Compound; Symmetry; Case; Theory; Remark; Result
huntite-type Al3YbB4O12; -; neutral Vac_Al center, 40-atom supercell, elemental reference states; PET-OMat-S (machine-learned potential); -; formation energy E_f 12.75 eV
Ga2Cu2ScY; P-3m1; (11-20) slab, 8.5 Å thick; HSE12; -; electronic DOS in a window of about ±0.2 eV centered on the Fermi energy 0.322 states/eV per atom
SnV2Ti; P42/mmc; Nb_Ti center, 12.5% Nb-doped; r2SCAN meta-GGA; -; "lattice parameter a 5.077 Å; lattice parameter c 4.951 Å; atomic volume change ΔΩ/Ω0 0.384 %"
NbWS2Se2; C2/m; sheet, 2 layers; optB88-vdW; -; electronic DOS in a window of about ±0.2 eV centered on the Fermi energy 0.537 states/eV per atom
AlIn2P2As; Cm; neutral Vac_Al center (next to 1 As and 3 P), 36-atom supercell, elemental reference states; r2SCAN meta-GGA; -; formation energy E_f 4.05 eV
BaSiTe3; P-1; -; DFT (PBEsol); -; atomic volume 34.8 Å³/atom
TaRu2Rh; P4/mmm; -; DFT (PBEsol); -; electronic DOS in a window of about ±0.4 eV centered on the Fermi energy 0.934 states/eV per atom
AlGa3As3Sb; R3m; (11-20) slab, 8.2 Å thick; r2SCAN meta-GGA; -; electron affinity 3.98 eV
InScTe3; Cmc21; free-standing 2D crystal, 1 ML; HSE03; -; calculated band gap Eg 1.10 eV
famatinite-type Cu3AsSe4; -; Co_As center, 1 out of 4; r2SCAN meta-GGA; -; "electronic DOS in a window of about ±0.4 eV centered on the Fermi energy 0.468 states/eV per atom; DOS spin polarization near EF 2.41 %; net spin magnetic moment per cell 1.36 μB; largest on-site spin moment 2.007 μB"
Ir2ZrCa; P4/mmm; neutral Vac_Ca center, simulation box of 32 atoms; r2SCAN+SOC; -; electronic DOS in a window of about ±0.4 eV centered on the Fermi energy 0.372 states/eV per atom
Rh3Ca2As; R-3m; Ag_Rh center, 1 out of 12; r2SCAN meta-GGA; -; electronic DOS in a window of about ±0.4 eV centered on the Fermi energy 0.463 states/eV per atom
Al4InP2As3; Imm2; (100) slab, 4.0 Å thick; r2SCAN meta-GGA; -; specific surface energy 0.67 J/m^2
Co3FeSc4; I4/mmm; (100) slab, 8.7 Å thick; r2SCAN+rVV10; doubtful: it includes the strain energy of another functional's geometry; specific surface energy 1.78 J/m^2
Cr4V3; R-3; Sn_V center, 1 out of 12; N12; doubtful: it includes the strain energy of another functional's geometry; energy of substitution 1.10 eV
Pt5MgP; P4/mmm; C_P center, 1 out of 4; OFR2; -; electronic DOS in a window of about ±0.4 eV centered on the Fermi energy 0.477 states/eV per atom
WHf3O8; P2; neutral Vac_O center (site 1 of 4), 24-atom supercell, elemental reference states; r2SCAN+D3(BJ)-ATM; doubtful: it includes the strain energy of another functional's geometry; formation energy E_f 5.67 eV
Ti2Ge; I4/mmm; Pb_Ge center, 1 out of 10; HSE06 hybrid DFT; -; electronic DOS in a window of about ±0.4 eV centered on the Fermi energy 0.728 states/eV per atom
GeSi3C3Sn; Pm; neutral Sn_Ge center, simulation box of 32 atoms; MS2; -; electronic DOS in a window of about ±0.4 eV centered on the Fermi energy 0.106 states/eV per atom
CuNaC2; P4/mmm; (110) slab, 15.8 Å thick; DFT (PBEsol); -; E_vac − E_VBM 5.19 eV
Zn6MgSe7; R3m; neutral Vac_Se center (site 6 of 7), 42-atom supercell, elemental reference states; TM; doubtful: it includes the strain energy of another functional's geometry; formation energy E_f 3.56 eV
CoIr3Ru3; R3m; -; PET-OMat-S (machine-learned potential); -; "stiffness matrix element C44 158.7 GPa; ν (Hill average) 0.235; longitudinal sound velocity vl (polycrystalline) 5.725 km/s; polycrystalline shear wave velocity 3.370 km/s; Debye temperature from elastic constants 464.1 K"
MgSnBi2; I-42d; (110) surface, 7.1 Å film; r2SCAN meta-GGA; -; "avg. NN distance rNN 2.881 Å; distance between the top and bottom atomic planes of the slab 5.522 Å; minimum nearest-neighbour distance 2.816 Å"
CuNiLa2Ge4; C2; Si_Ge center (site 2 of 4), 1 out of 16; DFT (PBEsol); -; energy of substitution 0.03 eV